Simulation summary

When the C-B pair (C_i–B_C) in 4H-SiC (4H polytype, charge 0, spin 1/2, on the quasi-cubic site of C, about Cs symmetry, nucleus: C with 4 Si at 1.85 to 1.89 Å, 2.8 Å from the atom with the most spin, mean of 2 alike) is calculated with DD-PBE0 on HSE06 geometries (remark: this charge is never the stable one), the isotropic ¹³C hyperfine coupling a is 18.1 MHz, the axial ¹³C hyperfine coupling b (A∥ = a + 2b) is 1.75 MHz and the net spin on the atom (in its Voronoi cell) is 0.019 electrons.

When a substitutional Cu impurity (Cu_C) in cubic diamond (C) (charge -2, spin 1/2, about Cs symmetry, nucleus: C with 4 C at 1.49 to 1.56 Å, 2.6 Å from the atom with the most spin, mean of 3 alike) is calculated with DD-PBE0 on HSE06 geometries, the isotropic ¹³C hyperfine coupling a is -13.3 MHz, the axial ¹³C hyperfine coupling b (A∥ = a + 2b) is 0.67 MHz and the net spin on the atom (in its Voronoi cell) is -0.001 electrons.